{"compound": "CoNi2OsRhIr2Pt3", "space_group": "P4mm", "system": "(001) surface, slab: large", "method": "learned potential, on a structure that it relaxed and DFT didn't", "machine-learning force field (MLFF) adsorption energy ΔE_ads of N at a geometry relaxed only with the MLFF [eV]": -0.38, "machine-learning force field (MLFF) adsorption energy ΔE_ads of O at a geometry relaxed only with the MLFF [eV]": 0.28, "E_ads(N) − E_ads(O) from an MLIP (MLIP-relaxed structure, no DFT relaxation) [eV]": -0.66}
{"compound": "perovskite YTiO3(100) slab", "method": "learned potential, on a structure that it relaxed and DFT didn't", "machine-learning force field (MLFF) adsorption energy ΔE_ads of N at a geometry relaxed only with the MLFF [eV]": -0.69}
{"compound": "rhombohedral Y9Bi2RuSe6(2-1-16) slab", "space_group": "R-3", "method": "learned potential, on a structure that it relaxed and DFT didn't", "machine-learning force field (MLFF) adsorption energy ΔE_ads of N at a geometry relaxed only with the MLFF [eV]": -1.87}
{"compound": "NbO", "space_group": "Pm-3m", "system": "(110) surface", "method": "learned potential, on a structure that it relaxed and DFT didn't", "machine-learning force field (MLFF) adsorption energy ΔE_ads of N at a geometry relaxed only with the MLFF [eV]": -1.80}
{"compound": "Fe2CoRu", "space_group": "Fm-3m", "system": "(110) surface, slab: large", "method": "learned potential, on a structure that it relaxed and DFT didn't", "machine-learning force field (MLFF) adsorption energy ΔE_ads of N at a geometry relaxed only with the MLFF [eV]": -0.94, "machine-learning force field (MLFF) adsorption energy ΔE_ads of O at a geometry relaxed only with the MLFF [eV]": -0.58, "E_ads(N) − E_ads(O) from an MLIP (MLIP-relaxed structure, no DFT relaxation) [eV]": -0.35}